Simulation summary

In-Ga-Zn oxide (amorphous, 5:1:3 metal atomic ratio), O atom (bonded to 1 In, 1 Ga and 1 Zn; to 2 In, 1 Ga and 1 Zn without the defect; 1.54 Å from the defect) at interstitial H (charge -1; as a hydroxyl; nearest metals Ga at 2.4 Å, Ga at 2.6 Å, Zn at 2.6 Å, In at 2.7 Å and In at 2.8 Å) by LAK on r²SCAN geometries (remark: such values missed their lab check; a learned potential made the glass; it may ionize in a larger cell; metals trap two of the electrons, and in HSE06 such forms are almost never as stable as charge +1; includes a lasting rearrangement of the glass) => ¹⁷O quadrupole coupling constant (C_Q) -2.77 MHz
transition state in the aqueous cleavage of the Ta-O bond of TaO(OH)2-OTaO(OH)2 (a cluster model of Ta2O5) by acid hydrolysis with H3O⁺, 4 further explicit waters, etchant at 1 mol/L, hydrolysis; at this point: Ta-O breaks by B3LYP-D4/C-PCM => distance between the central Ta and the leaving O 3.100 Å, abs(ν_imag) 65 cm⁻¹
monoclinic (P21/c) Hf0.5Zr0.5O2 with Se on 3.12% of the anion sites, no applied stress, one SQS realization with cell contents Hf16Zr16O62Se2 by hybrid DFT (HSE06) => average clamped static dielectric constant 19.8, smallest eigenvalue of the static εr tensor at zero strain change 16.4, intermediate principal static κ at fixed strain 21.0, ε_max^S (static, largest principal value) 22.1
3-layer stack of WSi2N4 in AbBcBbA CaAbAaC AcCbCcA stacking, stacking order: bottom → top, anions: uppercase by r²SCAN+rVV10 => in-plane lattice constant held at the single-layer value 2.895 Å
single Hf atom on free-standing monolayer 1H-TaS2 with a single Ta vacancy by rev-vdW-DF2 (remark: not checked against measurements; a trap on the path costs more to leave; leaving the opening costs more) => permeation barrier across the sheet, referenced to the landing site 0.02 eV
a 5-atom Pd cluster on TiN(111), with a full layer of NH in the places of the next N, lowest form found, unreacted with the surface by DFT (PBEsol) (remark: the same calculation in r2SCAN+rVV10 missed its lab check; an idealized termination) => Eb = [n E_adatom/slab − E_cluster/slab − (n − 1) E_slab]/n 1.00 eV, E_detach (one atom to an isolated adatom) 1.42 eV, formation energy per metal atom (reference: bulk metal) 1.87 eV, cohesive energy per atom of the adsorbed cluster, including its bonding to the surface, vs. free atoms (positive = bound) 2.58 eV, fragmentation energy into adsorbed clusters of 3 and 2 atoms 2.60 eV
second transition state in the aqueous cleavage of the Si-H bond of Si(SiH3)2(OH)-H (a cluster model of silicon) by HF, 3 further explicit waters, etchant at 1 mol/L, associative path; at this point: Si-H breaks and H transfer by ωB97M-V/SMD//B3LYP-D4 => Wiberg bond index (WBI) for the Si-H bond to the departing group 0.35, IAO charge on the central Si atom 1.00 e, IAO charge on the leaving H -0.30 e
Si-alloyed polar Pca2₁ ZrO2 with Si on 6.25% of cation sites, (001) film, -1% biaxial strain, Zr30Si2O64 SQS cell, homogeneous polarization switching via Pbcm with O crossing the cation planes by r²SCAN+rVV10 (remark: not checked against measurements) => ferroelectric switching barrier 163.7 meV per formula unit, total energy change on polarization reversal with the dopant configuration frozen 1.0 meV per formula unit, Ps along c (ΔP/2) 80.1 μC/cm²
wz-ZnO with La and compensating vacancies on 8.33% and 4.17% of the cation lattice sites, respectively, no applied stress, one SQS realization with cell contents Zn42La4O48 by hybrid DFT (HSE06) (remark: not checked against measurements) => basal-plane static dielectric constant at fixed strain 11.46, κ33 (static, fixed strain) 10.47
gas-phase dissociative ionization e⁻ + Si(iBu)F2 → SiF2 + iBu⁺ (rearranged) + 2 e⁻ by r²SCAN-D4//ωB97X-D3(BJ) (remark: not checked against measurements) => thermodynamic energy threshold E_thr at 0 K 8.25 eV
amorphous indium-gallium oxide (1:1 In:Ga), O atom (bonded to 1 In and 2 Ga; 3.33 Å from the defect) at interstitial H (charge -1; as a hydroxyl; nearest metals Ga at 2.5 Å, In at 2.6 Å, In at 2.8 Å, In at 2.9 Å and In at 3.0 Å) by DFT (r2SCAN) (remark: such values missed their lab check; a learned potential made the glass; metals trap two of the electrons, and in HSE06 such forms are almost never as stable as charge +1; includes a lasting rearrangement of the glass) => ¹⁷O quadrupole coupling constant (C_Q) 5.63 MHz, η (EFG) 0.20
MeOH adsorbed on a free monolayer of h-BN, associative (non-dissociative) adsorption at 0.74 nm⁻² by r²SCAN+rVV10 (remark: not checked against measurements) => ΔE_ads (negative means binding) -0.22 eV